Computed values

When single Zr atom on freestanding pristine monolayer HfS<sub>2</sub> in the 1T phase (landing site, 48 atoms in the sheet supercell) is calculated with r2SCAN+rVV10, the highest filled level relative to the vacuum (on the atom's side) is -4.77 eV and the lowest empty level relative to the vacuum (on the atom's side) is -4.50 eV.
When the gas-phase oxidative addition Rh(C2H4)(acac) + Si2H6 → Rh(C2H4)(SiH3)2(acac) (acac: acetylacetonate) is calculated with PW6B95-D3(BJ)//ωB97X-D3(BJ) (remark: the same calculation in ωB97M-V missed its lab check on activation energies), the activation enthalpy at 298 K (from separated reactants, singlet path) is -102.8 kJ/mol.
When gaseous CuCp(NCMe) (name: (acetonitrile)(cyclopentadienyl)copper) is calculated with B2GP-PLYP-D3(BJ)//ωB97X-D3(BJ) (remark: not checked against measurements), the vertical ionization energy is 6.82 eV, the adiabatic ionization energy is 6.73 eV, the adiabatic electron affinity (the anion is rearranged) is 0.00 eV and the anion vertical detachment energy (the anion is rearranged) is 1.11 eV.
When the band of the Si-H stretch of SiH bonded to three Si (one mode per cell) at the reacting site before the step Si-H* + Hf(NEtMe)4 → Si-NEtMe* + HfH(NEtMe)3 on H-terminated Si(100)-(2×1) (one H per dimer atom) (A<sub>cell</sub> = 1.2 nm²) is calculated with DFT (PBEsol) (remark: not checked against measurements; rough, from few k-points), the infrared intensity (per cell, summed over both in-plane directions) is 19 km/mol.
When an O atom (bonded to C, and to Al of the surface; one of 2 alike) of intact adsorbed CoCp(CO)2 on bare α-Al<sub>2</sub>O<sub>3</sub> (0001) substrate (adsorbed at an areal density of 0.73/nm²) is calculated with r2SCAN ΔSCF on r2SCAN+rVV10 geometries (remark: not checked against measurements), the initial-state part of the O 1s shift (relative to O bonded to C in gaseous CoCp(CO)2) is 1.71 eV.
When the reaction Ru(C2H5)Cp(CO)2* → Ru(CH3CH)Cp(CO)2* + H* on Ru(10-15) is calculated with harmonic transition-state theory on rev-vdW-DF2 (remark: this method missed its lab check on barriers), the log10 of the forward rate constant in s⁻¹ (200 °C) is 6.4, the log10 of the forward rate constant in s⁻¹ (300 °C) is 7.6, the log10 of the forward rate constant in s⁻¹ (400 °C) is 8.4, the log10 of the backward rate constant in s⁻¹ (300 °C, per site at unit coverages) is -0.8 and the log10 of the reaction probability per collision from the gas (300 °C) is 0.0.
When TaBaSe<sub>3</sub> (space group P6<sub>3</sub>/mmc) (r²SCAN geometry) is calculated with PBEsol + Boltzmann transport with a constant mean free path (remark: not checked against measurements; without dispersion, so weakly bound layers or chains may lie too far apart), the transverse orbital magnetoresistance Δρ/ρ (averaged over three axes, with field times mean free path at 100 T nm) is 0.61 %, the transverse orbital magnetoresistance Δρ/ρ (averaged over three axes, with field times mean free path at 1000 T nm) is 28 %, the longitudinal orbital magnetoresistance Δρ/ρ (averaged over three axes, with field times mean free path at 100 T nm) is 0.14 % and the longitudinal orbital magnetoresistance Δρ/ρ (averaged over three axes, with field times mean free path at 1000 T nm) is 6.1 %.
When gaseous NbCl5(AsH3) (name: (arsine)pentachloroniobium) is calculated with B2GP-PLYP-D3(BJ)//ωB97X-D3(BJ) (remark: not checked against measurements; DFT may falsely share the charge between the ion's pieces), the adiabatic ionization energy (the cation is in loosely held pieces) is 9.24 eV.
When single W atom on Se-deficient freestanding monolayer 1H-MoSe<sub>2</sub>, one Se atom removed from the top surface (landing site when arriving from above) is calculated with r2SCAN+rVV10 (remark: this method missed its lab check), the height above the sheet's mid-plane is 1.08 Å.
When HgPd (space group P2<sub>1</sub>3) (r²SCAN geometry) is calculated with r2SCAN + Boltzmann transport with a constant mean free path (remark: not checked against measurements), the transverse orbital magnetoresistance Δρ/ρ (averaged over three axes, with field times mean free path at 100 T nm) is 2.5 %, the transverse orbital magnetoresistance Δρ/ρ (averaged over three axes, with field times mean free path at 1000 T nm) is 62 %, the longitudinal orbital magnetoresistance Δρ/ρ (averaged over three axes, with field times mean free path at 100 T nm) is 1.8 % and the longitudinal orbital magnetoresistance Δρ/ρ (averaged over three axes, with field times mean free path at 1000 T nm) is 39 %.
We ran HSE06 on r2SCAN geometries on the Si PKA in SiO<sub>2</sub> (alpha-quartz phase, 4 bonds to oxygen, simulation cell of 180 atoms at 0 K, initial velocity roughly 3° from straight at a bond partner, 3° from head-on to a bonded neighbour and 109° from c, O atom 1.6 Å forward along the launch line and 0.1 Å off it, one run with recoil energy 29.7 eV) (remark: not checked against measurements) and found that its potential energy over the perfect crystal's (at the trajectory's highest frame) is 21.72 eV.
We ran a collision-limit estimate on CCSD(T)//PBE0-D3(BJ) with Lindemann falloff on the gas-phase reaction SiHBr3 → SiHBr2 + Br (remark: not checked against measurements) and found that its log10 of an upper bound on the rate constant in s⁻¹ (300 °C, in 100 Pa of N2) is -18.8.
When the Li interstitial (Li<sub>i</sub>) in monoclinic HfO<sub>2</sub> (total spin moment of 0 μB in the +1 charge state and 1 μB in the 0 charge state) is calculated with DD-r2SCAN (remark: one charge is never the lowest (negative U)), the transition level above valence band (+1/0) is 5.95 eV and the transition level below conduction band (+1/0) is 0.63 eV.
We ran harmonic transition-state theory on optB88-vdW//rev-vdW-DF2 on the reaction CH3CH2CH2CH2* → CH3CH2CH2CH* + H* on N/Ti-terminated TiN(100) (remark: the same calculation in rev-vdW-DF2 missed its lab check on barriers) and found that its log10 of the forward rate constant in s⁻¹ (200 °C) is -8.4, its log10 of the forward rate constant in s⁻¹ (300 °C) is -4.7, its log10 of the forward rate constant in s⁻¹ (400 °C) is -2.1 and its log10 of the backward rate constant in s⁻¹ (300 °C, per site at unit coverages) is 7.1.
We ran r2SCAN + dilute-defect thermodynamics with r2SCAN vibrations on Si on Co's site in CoSi2 (space group Fm-3m) (remark: not checked against measurements; the vibrations may not be converged with the k-points) and found that its log10 of the equilibrium concentration per lattice site at 400 °C (stoichiometric crystal) is -6.8, its log10 of the equilibrium concentration per lattice site at 400 °C (0.2 at.% excess Co) is -12.7 and its log10 of the equilibrium concentration per lattice site at 400 °C (0.2 at.% excess Si) is -2.7.
When Al<sub>3</sub>Pt<sub>2</sub> (space group P-3m1) is calculated with r2SCAN + SOC (remark: not checked against measurements), the electron-phonon coupling constant λ is 0.177, the transport electron-phonon coupling constant λ_tr (along a) is 0.177, the transport electron-phonon coupling constant λ_tr (along c) is 0.167 and the logarithmic average phonon energy ω_log is 20.5 meV.